Simulation summary

silicon, Bi_Si–Au_Si pair, charge +1, spin 3/2, about C3v symmetry, nucleus: Si with 4 Si at 2.34 to 2.36 Å, 3.91 Å from the atom with the most spin, mean of 6 alike / PBEsol on HSE06 geometries (remark: the ground state is unsure; not a gapped ground state in this method; the isotropic part lacks core polarization) / ²⁹Si isotropic hf coupling (Axx + Ayy + Azz)/3: -2.86 MHz / anisotropic ²⁹Si hyperfine constant b (A∥ = a + 2b): -1.21 MHz
4H-silicon carbide (space group No. 186), Ptᵢ, 4H polytype, charge -1, spin 1/2, about C1 symmetry, nucleus: Si with 4 C at 1.87 to 1.90 Å and 1 Si at 2.54 Å, 2.54 Å from the atom with the most spin / r2SCAN on HSE06 geometries (remark: the isotropic part lacks core polarization) / ²⁹Si isotropic hf coupling (Axx + Ayy + Azz)/3: -28.9 MHz / anisotropic ²⁹Si hyperfine constant b (A∥ = a + 2b): -0.33 MHz
beta-silicon nitride, O_N–Hf_Si pair, charge 0, spin 1/2, on the N site with 3 Si at a mean 1.73 Å, about Cs symmetry, nucleus: Si with 1 O at 1.70 Å and 3 N at 1.70 to 1.71 Å, 3.29 Å from the atom with the most spin / HSE06 (remark: this charge is never the stable one; the isotropic part lacks core polarization) / ²⁹Si isotropic hf coupling (Axx + Ayy + Azz)/3: -10.5 MHz / anisotropic ²⁹Si hyperfine constant b (A∥ = a + 2b): -0.92 MHz
hafnium silicate (space group No. 141), V_O–B_Si pair, charge +2, spin 1/2, about Cs symmetry, nucleus: Si with 4 O at 1.62 to 1.63 Å, 3.34 Å from the atom with the most spin, mean of 2 alike / r2SCAN on HSE06 geometries (remark: the isotropic part lacks core polarization) / ²⁹Si isotropic hf coupling (Axx + Ayy + Azz)/3: 3.50 MHz / anisotropic ²⁹Si hyperfine constant b (A∥ = a + 2b): -0.28 MHz